DFT results

r2SCAN+U predicts that orthorhombic lanthanum titanium trioxide has a pressure shift rate of the highest-frequency vibrational mode of 5.6 cm-1/GPa, a Grueneisen coefficient of the highest-lying vibrational mode of 1.41, a γ_min for phonon modes with ω ≥ 50 cm-1 of -0.51 and a bulk modulus of 165 GPa.
r2SCAN+rVV10 predicts that Ta2AgF12 (P-1) has a pressure shift rate of the highest-frequency vibrational mode of 2.1 cm-1/GPa, a Grueneisen coefficient of the highest-lying vibrational mode of 0.06, a γ_min for phonon modes with ω ≥ 50 cm-1 of -0.1 and a bulk modulus of 21 GPa.
r²SCAN gives V3Sb2 (C2/m) a pressure shift rate of the highest-frequency vibrational mode of 5.4 cm-1/GPa, a Grueneisen coefficient of the highest-lying vibrational mode of 1.18, a γ_min for phonon modes with ω ≥ 50 cm-1 of -0.6 and a bulk modulus of 61 GPa.
r²SCAN gives SnRhZr (P-62c) a pressure shift rate of the highest-frequency vibrational mode of 2.9 cm-1/GPa, a Grueneisen coefficient of the highest-lying vibrational mode of 1.83, a γ_min for phonon modes with ω ≥ 50 cm-1 of 1.4 and a bulk modulus of 153 GPa.
r²SCAN gives chalcopyrite Ga2AsP (I-42d) a pressure shift rate of the highest-frequency vibrational mode of 6.3 cm-1/GPa, a Grueneisen coefficient of the highest-lying vibrational mode of 1.37, a γ_min for phonon modes with ω ≥ 50 cm-1 of -0.8 and a bulk modulus of 80 GPa.
r²SCAN gives NiSi2P3 (Imm2) a pressure shift rate of the highest-frequency vibrational mode of 6.2 cm-1/GPa, a Grueneisen coefficient of the highest-lying vibrational mode of 1.39, a γ_min for phonon modes with ω ≥ 50 cm-1 of -0.8 and a bulk modulus of 115 GPa.
r²SCAN predicts that PbFCl-type lanthanum fluoride sulfide has a pressure shift rate of the highest-frequency vibrational mode of 4.7 cm-1/GPa, a Grueneisen coefficient of the highest-lying vibrational mode of 1.36, a γ_min for phonon modes with ω ≥ 50 cm-1 of 1.36 and a bulk modulus of 99 GPa.
r²SCAN gives SrPtIn (Pnma) a pressure shift rate of the highest-frequency vibrational mode of 3.7 cm-1/GPa, a Grueneisen coefficient of the highest-lying vibrational mode of 1.70, a γ_min for phonon modes with ω ≥ 50 cm-1 of 1.1 and a bulk modulus of 70 GPa.
r²SCAN gives B2 NiMn a pressure shift rate of the highest-frequency vibrational mode of 2.8 cm-1/GPa, a Grueneisen coefficient of the highest-lying vibrational mode of 1.61, a γ_min for phonon modes with ω ≥ 50 cm-1 of 1.61 and a bulk modulus of 151 GPa.
r²SCAN predicts that Pt2PdMgO6 (Cmmm) has a pressure shift rate of the highest-frequency vibrational mode of 5.2 cm-1/GPa, a Grueneisen coefficient of the highest-lying vibrational mode of 1.47, a γ_min for phonon modes with ω ≥ 50 cm-1 of 0.5 and a bulk modulus of 207 GPa.
r²SCAN predicts that CoGe2 (cobalt digermanide) (Cmce) has a pressure shift rate of the highest-frequency vibrational mode of 4.2 cm-1/GPa, a Grueneisen coefficient of the highest-lying vibrational mode of 2.05, a γ_min for phonon modes with ω ≥ 50 cm-1 of 1.0 and a bulk modulus of 145 GPa.
r²SCAN predicts that wurtzite-stannite MgCu2SiSe4 has a pressure shift rate of the highest-frequency vibrational mode of 6.5 cm-1/GPa, a Grueneisen coefficient of the highest-lying vibrational mode of 1.02, a γ_min for phonon modes with ω ≥ 50 cm-1 of -2.0 and a bulk modulus of 65 GPa.